First-principles data

crystal; symmetry; method; B_0 [GPa]
Nb8BaO14; #55; r²SCAN; 192